Calculated properties

When intact adsorbed HNMe2 on adsorbate-free Cu (111) facet (coverage 1.14 per nm²) is calculated with r²SCAN on r²SCAN+rVV10 geometries, the work function with the adsorbate present is 3.72 eV. When a free pair of neutral potassium and lead atoms (lowest electronic state found, spin-unrestricted) is calculated with scalar-relativistic r²SCAN, the net number of unpaired electrons at 0.7 Å is 3, the net number of unpaired electrons at 0.8 Å is 3, the net number of unpaired electrons at 0.9 Å is 1, the net number of unpaired electrons at 1 Å is 1, the net number of unpaired electrons at 1.1 Å is 1 and the net number of unpaired electrons at 1.2 Å is 1. When CCHO* → HCO* + C* on Ir(111) is calculated with RPBE//rev-vdW-DF2 (remark: not checked against measurements), the ΔE of reaction with adsorbates at infinite separation is 0.20 eV. We ran GGA-PBEsol on tetragonal-phase MoSi2(110) / TiN(111) (Ti-terminated) coincidence interface containing interstitial B (one solute atom per 0.71 nm², matched at 4:9 surface cells, rotated by 0.1°, TiN strained by 0.9% and 0.6%) (remark: the same calculation in r2SCAN missed its lab check; an idealized interface, with no sites tried inside the TiN; the conductor would break within itself first) and found that its solute-induced change in the work of separation per solute atom in the Rice-Wang model, solute on the MoSi2 side after fracture (negative = embrittling) is 0.15 eV. We ran PBEsol ΔSCF on r²SCAN+rVV10 geometries on a C atom (in C2H6Al; bonded to 3 H and Al; one of 2 alike) of reacted AlMe3 (split into C2H6AlCl (with Cl from the slab, with no bond to the surface) and CH3 (on Si)) on Si(111) with a full monolayer of Cl, one bound to each top Si atom (coverage 0.87 per nm²) (remark: its lab check passed, but had no case like this; other products may be lower) and found that its carbon 1s ionisation energy referred to the adsorbate-free surface's vacuum level after calibration against a single measured line is 288.74 eV. We ran dielectric-dependent range-separated hybrid r²SCAN on substrate-free 1L 2H-MoS2 containing an intralayer Mo interstitial and found that its stable charge state at midgap Fermi level is 0.00 e, its maximum stable charge state is 1 e and its most negative stable charge state is -1 e. When a neutral N vacancy in Ti2AlN (P63/mmc) (removed N referred to the pure element) is calculated with RPBE on rescaled r²SCAN geometries (remark: not checked against measurements), the formation energy E_f is 4.12 eV. We ran CCSD(T)//ωB97X-D3(BJ) on the gas-phase silylation InCp + SiH4 → In(SiH3) + CpH (remark: not checked against measurements) and found that its ΔH_rxn at 298 K is 163.8 kJ mol⁻¹. We ran PBE0-D3(BJ)//ωB97X-D3(BJ) on the gas-phase dissociation Ru(cod) → Ru + cod (cod: 1,5-cyclooctadiene) (remark: not checked against measurements; an atom's spin-orbit lowering may be too small) and found that its bond dissociation energy (BDE) at 0 K is 3.00 eV. When Al(111)-supported Cu3 cluster (lowest heaped or upright form) is calculated with r²SCAN+rVV10, the shortest Cu-Cu distance in the cluster is 2.31 Å, the shortest adsorbate–Al(surface) distance is 2.40 Å, the net Hirshfeld spin moment of the cluster is 0.0 Bohr magnetons and the adhesion energy from a single-point free-cluster reference at the supported geometry (positive if bound) is 5.27 eV. When the band of the Hf-O stretch of O bonded to two Al and Hf (mixed with the skeletal bend at Al bonded to six O; Al-O stretch of O bonded to two Al and Hf; one mode per cell) at the reacting site after the step O-HfCl3* + H2O → O-HfCl2(OH)* + HCl (earlier: HfCl4 binds at O-H and loses Cl as HCl) on hydroxylated alpha-Al2O3 (0001) carrying 15.3 × 10¹⁴ bridging OH/cm² (1.4 nm² cell) is calculated with GGA-PBEsol (remark: such values missed their lab check in r2SCAN+rVV10; the product may have lower forms), the harmonic frequency is 754 cm-1. We ran rev-vdW-DF2 on the reaction Ni(cyclo[C(CHCH3)CHCHCHCH])(EtCp)* → Ni(EtCp)* + cyclo[C(CHCH3)CHCHCHCH]* on Ni(111) (remark: this method missed its lab check) and found that its reaction barrier measured from the adsorbed reactant is 0.38 eV. When F_O in amorphous In-Ga-Zn-O (In:Ga:Zn = 1:2:1) (at an O site originally bonded to Zn at 1.99 Å, In at 2.16 Å, Ga at 2.18 Å, In at 2.23 Å) is calculated with r²SCAN (remark: a learned potential made the glass; not checked against measurements; one site in one model), the incorporation energy of ½F2 into the O vacancy (initial charge 0, final charge +1, Fermi energy at the CBM, negative if exothermic) is -5.00 eV and the incorporation energy of ½F2 into the O vacancy (initial charge +2, final charge +1, Fermi energy at the CBM, negative if exothermic) is -5.35 eV. We ran r²SCAN-D4//ωB97X-D3(BJ) on the gas-phase formation of PtClI(CO)2 and SiH2ClI from PtCl2(CO)2 and SiH2I2 via ligand exchange (remark: not checked against measurements) and found that its ΔH_rxn at 298 K is -47.4 kJ mol⁻¹. When the bimolecular oxidative-addition reaction between Pt(CH3)2(g) and N2H4(g) producing Pt(CH3)2(NH2)2(g) is calculated with ωB97X-D3(BJ) (remark: spin-contaminated), the entropy change at 298 K and 1 bar from the separated reactants to the singlet activated complex of step 2 of 2 is -169.2 J/(mol K) and the change in zero-point energy from the free reactants to the transition state of step 2 of 2 on the singlet surface is -4.0 kJ mol⁻¹. When N on As's site next to a vacancy of As in CuAu-I ordered InGaAs2 (P-4m2) (an ordered alloy, in the lowest form on its migration path) is calculated with HSE (remark: a rival form or path lies close; not checked against measurements), the lowest principal value of the elastic dipole tensor for q = +1, EF = E_VBM (positive = expansive) is -22.4 eV, the median eigenvalue of Pij for q = +1 and EF = Ev (positive = lattice expansion) is -18.1 eV and the most positive principal value of the elastic dipole tensor for charge state +1, Fermi level pinned at the VBM (positive for an expansive defect) is -5.9 eV.